We ran DFT-PBEsol on LaScNi₄In₂ (space group P-6m2) (at the lattice parameters of LaYNi₄In₂) and found that its theoretical E_gap is 0.00 eV.
We ran LC-ωPBE on antifluorite sodium monosulfide and found that its theoretical E_gap is 8.46 eV.
We ran DFT-HSE06 on Li₂NaInCl₆ (space group R3) (at the lattice parameters of Li₂AgInCl₆) and found that its theoretical E_gap is 5.14 eV.
We ran DFT-PBEsol on BaCdO2 (space group P3121) (on the lattice of BaZnO2) and found that its theoretical E_gap is 2.00 eV.
We ran HSE06+D3(BJ) on MoSbBi (space group I4/mmm) (at 4 GPa) and found that its theoretical E_gap is 0.00 eV.
We ran MS0 on Cd₅HgZn₂Se₈ (space group P3m1) and found that its theoretical E_gap is 0.50 eV.
When MgTiO₃ (magnesium titanium trioxide) (space group Pnma) (at the lattice parameters of MgSiO₃) is calculated with DFT-HSE06, the theoretical E_gap is 4.20 eV. Experimentally, unstrained MgTiO3 (R-3) has a band gap of 3.7 eV (298 K).
We ran PBEsol+SOC on HgTe (space group F-43m) (+0.5% biaxial strain in the (110) plane) and found that its theoretical E_gap is 0.00 eV. In the lab, unstrained HgTe (F-43m) shows a band gap of 0.0 eV (300 K).
When PbC₂N₂S₂ (space group C2/c) is calculated with N12-SX, the theoretical E_gap is 3.58 eV.
When La₂RhZnC (space group P4/mmm) is calculated with HSE12+SOC, the theoretical E_gap is 0.00 eV.
When KAgSbCl₆ (space group C2) is calculated with DFT-PBEsol, the theoretical E_gap is 0.00 eV.
We ran DFT-r2SCAN on Be2SnSiAs4 (space group I-4) (-0.8% biaxial strain in the (110) plane) and found that its theoretical E_gap is 0.90 eV.
When ScGaO₃ (space group R-3) is calculated with GW (G0W0@r²SCAN), the theoretical E_gap is 6.81 eV.
We ran HSEsol+SOC on HfB (space group Cmcm) (on the lattice of NbB) and found that its theoretical E_gap is 0.00 eV. As measured, unstrained HfB (cubic, Fm-3m) has a band gap of 0 eV (a metal, no gap).
We ran DFT (LDA) on Sc6Sn2C (space group Fm-3m) and found that its theoretical E_gap is 0.00 eV.
We ran DFT-PBEsol on Mg₂Ge₄S₃Se₃ (space group Cm) and found that its theoretical E_gap is 0.49 eV.